LDA gives P substituting for As (5-fold site) in TaAs2 (C2/m) (4.17% P) a computed HOMO-LUMO gap of 0.000 eV.
PBE gives La2ScS3 (Immm) a mean density of states in a window of roughly ±0.4 eV centred on EF of 0.536 states/eV per atom and an E_mix (ref. LaS and ScS, both Fm-3m) of 80.38 meV/atom.